Relaxed structures from a DFT study of a 6-layer stack of WS2 in AbA CaC AbA BcB CaC AbA stacking; sites lettered from the bottom, anions in capitals

They can include metastable forms, forms that only their symmetry keeps from distorting, and reference structures, such as a clean host or a free molecule. Many lattices were held, and may come from another functional.

A free-standing sheet (12 S and 6 W atoms), relaxed in r2SCAN+rVV10:
18
Lattice="2.7482 -1.5867 0 2.7482 1.5867 0 0 0 49" pbc="T T F"
S 0 0 7.3
W 1.832 0 8.865
S 0 0 10.429
S 3.664 0 13.561
W 0 0 15.126
S 3.664 0 16.691
S 0 0 19.812
W 1.832 0 21.376
S 0 0 22.941
S 1.832 0 26.06
W 3.664 0 27.624
S 1.832 0 29.189
S 3.664 0 32.309
W 0 0 33.874
S 3.664 0 35.439
S 0 0 38.57
W 1.832 0 40.135
S 0 0 41.7

A free-standing sheet (12 S and 6 W atoms), relaxed in rev-vdW-DF2:
18
Lattice="2.7455 -1.5851 0 2.7455 1.5851 0 0 0 49" pbc="T T F"
S 0 0 7.397
W 1.83 0 8.976
S 0 0 10.555
S 3.661 0 13.606
W 0 0 15.186
S 3.661 0 16.766
S 0 0 19.816
W 1.83 0 21.395
S 0 0 22.975
S 1.83 0 26.026
W 3.661 0 27.604
S 1.83 0 29.184
S 3.661 0 32.235
W 0 0 33.814
S 3.661 0 35.394
S 0 0 38.445
W 1.83 0 40.024
S 0 0 41.603

A free-standing sheet (12 S and 6 W atoms), relaxed in optB86b-vdW:
18
Lattice="2.7439 -1.5842 0 2.7439 1.5842 0 0 0 49" pbc="T T F"
S 0 0 7.356
W 1.829 0 8.935
S 0 0 10.515
S 3.659 0 13.582
W 0 0 15.163
S 3.659 0 16.743
S 0 0 19.808
W 1.829 0 21.388
S 0 0 22.968
S 1.829 0 26.033
W 3.659 0 27.612
S 1.829 0 29.193
S 3.659 0 32.258
W 0 0 33.837
S 3.659 0 35.418
S 0 0 38.485
W 1.829 0 40.064
S 0 0 41.644

A free-standing sheet (12 S and 6 W atoms), relaxed in LDA:
18
Lattice="2.7114 -1.5654 0 2.7114 1.5654 0 0 0 49" pbc="T T F"
S 0 0 7.756
W 1.808 0 9.321
S 0 0 10.887
S 3.615 0 13.823
W 0 0 15.39
S 3.615 0 16.956
S 0 0 19.898
W 1.808 0 21.464
S 0 0 23.03
S 1.808 0 25.972
W 3.615 0 27.537
S 1.808 0 29.104
S 3.615 0 32.045
W 0 0 33.61
S 3.615 0 35.177
S 0 0 38.111
W 1.808 0 39.677
S 0 0 41.242
